{"compound": "In3P2As", "space_group": "No. 44", "method": "PBEsol", "bulk modulus B0 [GPa]": 63}
{"compound": "orthorhombic lanthanum indate", "space_group": "No. 62", "system": "uniaxial strain ε = -1.5% along [010]", "method": "HSE06@PBE", "calculated VBM–CBM gap [eV]": 4.1}
{"compound": "GdCo4B4 (gadolinium cobalt boride)", "space_group": "No. 137", "method": "PBE+U", "ΔEf [eV atom⁻¹]": -0.5}
{"compound": "TaSnS4 (tantalum tin sulfide)", "space_group": "No. 187", "method": "LDA", "calculated VBM–CBM gap [eV]": 0.0}